Formula; Space group; Case; Functional; Result
BaAl4; I4/mmm; -; DFT (r2SCAN); volume 23.6 Å³/atom
YSi2TaO8; I-4m2; +1% strain applied along the [100] axis; DFT-PBE; "lattice constant c 5.971 Å; density 5.527 g/cm³; mean distance to the nearest neighbour 1.733 Å; shortest distance from Ta to its first shell of neighbours 2.112 Å; longest distance from Ta to its first shell of neighbours 2.183 Å; mean transverse strain -0.153 %"